First-principles data

Calculations on La/Ta co-substituted Pca2₁ ZrO2 (La on 6.25% of cation sites, Ta on 6.25% of cation sites) (film orientation (001), biaxial strain -2%, one Zr28La2Ta2O64 SQS, switching path: uniform, via tetragonal) with r2SCAN+rVV10 yield a mean displacement of the anion sublattice relative to the cation sublattice of 0.586 Å and an effective anion charge averaged over the switching path of -2.05 e.

With r2SCAN+rVV10, we obtain for polar orthorhombic (Pca21) Hf0.5Zr0.5O2 with Be on 3.12% of the cation sites and compensating vacancies on 1.56% of the O sites (biaxially strained (-2%) (001) film, single Zr16Hf15BeO63 SQS, coherent polarization reversal by exchange of the polar and nonpolar spacer layers) a mean displacement of the anion sublattice relative to the cation sublattice of 0.531 Å and an effective anion charge averaged over the switching path of -2.09 e.

With r2SCAN+rVV10, we obtain for polar orthorhombic (Pca21) HfO2 with Lu on 6.25% of the cation sites and compensating vacancies on 1.56% of the O sites (biaxially strained (+2%) (111) film, single Hf30Lu2O63 SQS, coherent polarization reversal, O-crossing path through Pbcm (cation planes traversed)) a mean displacement of the anion sublattice relative to the cation sublattice of 0.749 Å and an effective anion charge averaged over the switching path of -2.03 e.

With r2SCAN+rVV10, we obtain for wurtzite GaN with In on 8.33% of the cation sites ((0001) film at -1% biaxial strain, one quasi-random Ga44In4N48 cell, uniform polarization reversal through the layered hexagonal structure) a mean displacement of the anion sublattice relative to the cation sublattice of 1.318 Å and an effective anion charge averaged over the switching path of -2.94 e.

With r2SCAN+rVV10, we obtain for polar orthorhombic (Pca21) Hf0.5Zr0.5O2 with La on 3.12% of the cation sites and P on 3.12% of the cation sites (stress-free, one quasi-random Hf15Zr15LaPO64 cell, uniform polarization reversal with the polar and spacer layers swapping roles) a mean displacement of the anion sublattice relative to the cation sublattice of 0.520 Å and an effective anion charge averaged over the switching path of -1.93 e.

Calculations on polar orthorhombic (Pca21) ZrO2 with Lu on 6.25% of the cation sites and compensating vacancies on 1.56% of the O sites (film orientation (001), biaxial strain +2%, one Zr30Lu2O63 SQS, switching path: uniform, via tetragonal) with r2SCAN+rVV10 (remark: the tetragonal structure is no minimum here, so the path may pass by others) yield a mean displacement of the anion sublattice relative to the cation sublattice of 0.494 Å and an effective anion charge averaged over the switching path of -1.88 e.

With r2SCAN+rVV10, we obtain for w-AlN with 6.25% Hf and 2.08% compensating vacancies on the cation sublattice ((0001)-oriented film at -2% epitaxial strain, biaxial, one Al44Hf3N48 special quasirandom structure, uniform switching through the hexagonal layered (h-BN-type) phase) a mean displacement of the anion sublattice relative to the cation sublattice of 1.225 Å and an effective anion charge averaged over the switching path of -2.92 e.

Calculations on polar orthorhombic (Pca21) HfO2 with Cr on 12.5% of the cation sites and compensating vacancies on 3.12% of the O sites (stress-free, one quasi-random Hf28Cr4O62 cell, uniform polarization reversal with oxygen crossing the cation planes, through Pbcm) with r2SCAN+rVV10 (remark: includes an atom's hop to another site) yield a mean displacement of the anion sublattice relative to the cation sublattice of 0.777 Å and an effective anion charge averaged over the switching path of -2.03 e.

With r2SCAN+rVV10, we obtain for polar orthorhombic (Pca21) Hf0.5Zr0.5O2 with Y on 12.5% of the cation sites and compensating vacancies on 3.12% of the O sites (biaxially strained (0%) (111) film, single Hf14Zr14Y4O62 SQS, coherent polarization reversal, O-crossing path through Pbcm (cation planes traversed)) a mean displacement of the anion sublattice relative to the cation sublattice of 0.779 Å and an effective anion charge averaged over the switching path of -2.00 e.

With r2SCAN+rVV10, we obtain for polar orthorhombic (Pca21) Hf0.5Zr0.5O2 with Eu on 12.5% of the cation sites and compensating vacancies on 3.12% of the O sites (no applied stress, one quasirandom Hf14Zr14Eu4O62 supercell, single-domain homogeneous reversal, Pbcm-mediated, O crossing from one side of the cation planes to the other) a mean displacement of the anion sublattice relative to the cation sublattice of 0.769 Å and an effective anion charge averaged over the switching path of -2.01 e.

With r2SCAN+rVV10, we obtain for polar orthorhombic (Pca21) Hf0.5Zr0.5O2 with La on 12.5% of the cation sites and compensating vacancies on 3.12% of the O sites (biaxially strained (+2%) (001) film, single Hf14Zr14La4O62 SQS, coherent polarization reversal, O-crossing path through Pbcm (cation planes traversed)) (remark: the polar phase is strongly distorted; includes an atom's hop to another site) a mean displacement of the anion sublattice relative to the cation sublattice of 0.872 Å and an effective anion charge averaged over the switching path of -2.04 e.

With r2SCAN+rVV10, we obtain for polar orthorhombic (Pca21) HfO2 with La on 6.25% of the cation sites and compensating vacancies on 1.56% of the O sites (biaxially strained (0%) (111) film, single Hf30La2O63 SQS, coherent polarization reversal, O-crossing path through Pbcm (cation planes traversed)) a mean displacement of the anion sublattice relative to the cation sublattice of 0.696 Å and an effective anion charge averaged over the switching path of -2.04 e.